A Zn atom (with a share of the trapped electrons; neighbours O at 1.90, 1.97 and 2.48 Å; nearest metal Zn at 2.68 Å; 1.4 Å from the defect) at an O vacancy (charge 0; the missing O was bonded to 1 In and 2 Zn; nearest metals Zn at 1.4 Å, In at 1.7 Å, Zn at 1.8 Å, In at 3.2 Å and Zn at 3.5 Å) in melt-quenched amorphous InGaZnO$_4$ (quench rate 270 K/ps) was studied in r2SCAN (remark: a learned potential made the glass; the structure isn't a minimum in HSE06), where its Δn$_s$ in the atomic sphere relative to the same atom without the defect equals 0.06.